Calculations on H_i at the CoSi₂(111)/Ru(0001) CSL interface (Si-terminated CoSi₂) (one solute atom per 0.86 nm², matched at 7:13 surface cells, rotated by 5.2°, Ru strained by 2% and 2%) with RPBE (remark: the same calculation in r2SCAN missed its lab check; an idealized interface, with no sites tried inside the Ru; the conductor would break within itself first) yield a ΔW_sep per solute atom (Rice-Wang), solute on the CoSi₂ fracture surface, negative for embrittlement of -0.42 eV.
Calculations on W-doped Σ13 (510)[001] symmetric tilt grain boundary in bcc Mo (one solute atom per 0.76 nm²) with DFT-r2SCAN (remark: only its sign was checked against measurements) yield an effect of solute on work of separation, per solute atom, Rice-Wang (positive = cohesion-enhancing, negative = embrittling), ground-state solute site on either fracture surface of -0.03 eV and a change in ideal work of separation per area, solute in its most stable free-surface site on either side of -0.01 J/m^2.
With DFT-PBEsol, we obtain for Zn at the symmetric [1-100] tilt grain boundary with (11-21) boundary plane in hcp Ru (one solute atom per 0.84 nm²) (remark: only its sign in r2SCAN was checked against measurements) an effect of solute on work of separation, per solute atom, Rice-Wang (positive = cohesion-enhancing, negative = embrittling), ground-state solute site on either fracture surface of -1.37 eV.
Calculations on interstitial C at the coincidence interface of NiAl(110) with Si-terminated 3C-SiC(111) (one solute atom per 1.16 nm², matched at 10:14 surface cells, rotated by 10.9°, SiC strained by 1.4% and -0.6%) with DFT-r2SCAN (remark: this method missed its lab check; an idealized interface, with no sites tried inside the SiC) yield a ΔW_sep per solute atom (Rice-Wang), solute on the NiAl fracture surface, negative for embrittlement of 0.15 eV and a change in work of separation per unit area, solute on the NiAl fracture surface of 0.02 J/m^2.
Calculations on Cu_Si at the (211) twin boundary in C11b MoSi₂ (one solute atom per 0.85 nm²) with RPBE (remark: not checked against measurements) yield an effect of solute on work of separation, per solute atom, Rice-Wang (positive = cohesion-enhancing, negative = embrittling), ground-state solute site on either fracture surface of 0.23 eV.
With DFT-r2SCAN, we obtain for As in place of Si at the Σ = 5 (310) symmetric tilt grain boundary (tilt axis [001]) in fluorite NiSi₂ (one solute atom per 0.92 nm²) (remark: not checked against measurements; the fracture surfaces are metastable; the cut leaves faces that lie above the crystal's plain ones) an effect of solute on work of separation, per solute atom, Rice-Wang (positive = cohesion-enhancing, negative = embrittling), ground-state solute site on either fracture surface of -0.92 eV, a change in ideal work of separation per area, solute in its most stable free-surface site on either side of -0.16 J/m^2 and a solute segregation energy to the free surface of NiSi₂, substitutional bulk reference, most favourable site on either fracture surface (negative favours segregation) of -1.57 eV.
With DFT-r2SCAN, we obtain for C at the coincidence interface of Rh(111) with Ti(0001) (one solute atom per 1.00 nm², matched at 16:13 surface cells, rotated by 13.9°, Ti strained by 1.6% and 1.6%) (remark: this method missed its lab check; an idealized interface, with no sites tried inside the Ti; a lower structure may exist; the conductor would break within itself first) a solute-induced change in the work of separation per solute atom in the Rice-Wang model, solute on the Ti side after fracture (negative = embrittling) of -1.04 eV and a solute-induced change in work of separation, with the solute on the Ti side after fracture of -0.17 J/m^2.
With DFT-r2SCAN, we obtain for sulfur at the coincidence-lattice interface of copper (111) with the (0001) face of β-phase Si₃N₄ (one solute atom per 0.50 nm², matched at 9:1 surface cells, rotated by 0°, Si3N4 strained by -0.3% and -0.3%) (remark: this method missed its lab check; an idealized interface, with no sites tried inside the Si3N4; the conductor would break within itself first; the fracture surfaces are metastable) a solute-induced change in the work of separation per solute atom in the Rice-Wang model, solute on the Cu side after fracture (negative = embrittling) of -1.74 eV and a solute-induced change in work of separation, with the solute on the Cu side after fracture of -0.56 J/m^2.
Calculations on Ti at the Cu/TaN coincidence phase boundary, (111) plane of Cu against the Ta-terminated (0001) plane of WC-type TaN (one solute atom per 0.66 nm², matched at 4:3 surface cells, rotated by 30°, TaN strained by -0.6% and -0.6%) with DFT-PBEsol (remark: the same calculation in r2SCAN missed its lab check; an idealized interface, with no sites tried inside the TaN; the conductor would break within itself first) yield a ΔW_sep per solute atom (Rice-Wang), solute on the TaN fracture surface, negative for embrittlement of 0.53 eV.
Calculations on interstitial N at the coincidence interface of B20 CoSi(001) with Ta-terminated WC-type TaN(0001) (one solute atom per 1.54 nm², matched at 8:21 surface cells, rotated by 0°, TaN strained by -0.5% and -1.5%) with DFT-PBEsol (remark: the same calculation in r2SCAN missed its lab check; an idealized interface, with no sites tried inside the TaN; the interface was relaxed in a higher electronic state; the conductor would break within itself first) yield a ΔW_sep per solute atom (Rice-Wang), solute on the TaN fracture surface, negative for embrittlement of -1.61 eV.
Calculations on Cl solute at the Σ7(321)[-111] STGB of fcc Ir (one solute atom per 0.83 nm²) with RPBE (remark: only its sign in r2SCAN was checked against measurements) yield an effect of solute on work of separation, per solute atom, Rice-Wang (positive = cohesion-enhancing, negative = embrittling), ground-state solute site on either fracture surface of -4.60 eV.
Calculations on interstitial C at the coincidence interface of B20 CoSi(001) with Ti(0001) (one solute atom per 1.15 nm², matched at 6:15 surface cells, rotated by 0°, Ti strained by 3.4% and -0.5%) with RPBE (remark: the same calculation in r2SCAN missed its lab check; an idealized interface, with no sites tried inside the Ti; the partner has distorted; the interface was relaxed in a higher electronic state; a lower, rearranged form isn't counted; the conductor would break within itself first) yield a ΔW_sep per solute atom (Rice-Wang), solute on the CoSi fracture surface, negative for embrittlement of 2.45 eV.